DFT results

[PBEsol] Nd-substituted polar orthorhombic ZrO2 with Nd on 6.25% of cation sites and 1.56% of the O sites vacant to compensate it, (111) film at -2% biaxial strain, one quasi-random Zr30Nd2O63 cell, single domain, axis 1 the long one and 3 along the polarization as counted from fluorite (remark: not checked against measurements): piezoelectric modulus e31 = -0.55 C m⁻², piezoelectric modulus e32 = -1.87 C m⁻², piezoelectric modulus e15 = 0.19 C m⁻², piezoelectric modulus e24 = 0.79 C m⁻²
[r²SCAN] Ag-substituted polar orthorhombic Hf0.5Zr0.5O2 with Ag on 6.25% of cation sites and 4.69% of the O sites vacant to compensate it, stress-free, one quasi-random Hf15Zr15Ag2O61 cell, single domain, axis 1 the long one and 3 along the polarization as counted from fluorite (remark: not checked against measurements): piezoelectric modulus e31 = 0.22 C m⁻², piezoelectric modulus e32 = -1.38 C m⁻², piezoelectric modulus e15 = 0.22 C m⁻², piezoelectric modulus e24 = 0.85 C m⁻²
[r2SCAN+rVV10] wurtzite ZnO with Na on 16.7% of the cation sites and Y on 16.7% of the cation sites, stress-free, one quasi-random Zn32Na8Y8O48 cell, single domain (remark: not checked against measurements): piezoelectric modulus e31 = -0.62 C m⁻², piezoelectric modulus e15 = -0.48 C m⁻², clamped-film piezoelectric coefficient e31,f = -1.50 C m⁻²
[PBEsol] Ga- and V-codoped o-HfO2 (Pca2₁), Ga at 9.38% and V at 9.38% of the cation sublattice, stress-free, one quasi-random Hf26Ga3V3O64 cell, single domain, axis 1 the long one and 3 along the polarization as counted from fluorite (remark: not checked against measurements): piezoelectric modulus e31 = -3.07 C m⁻², piezoelectric modulus e32 = -1.92 C m⁻², piezoelectric modulus e15 = -0.62 C m⁻², piezoelectric modulus e24 = 0.64 C m⁻²